Simulation summary

Pb$_2$GeSiO$_8$ [C2/m, no. 12] was studied in mBJ, where its computed minimum direct band gap equals 0.530 eV.
PbMg$_4$S$_5$ (lead magnesium sulfide) [I4/mmm, no. 139] was studied in LDA (remark: doubtful: the gap is so narrow that the bands may be crossed or inverted), where its computed minimum direct band gap equals 0.442 eV.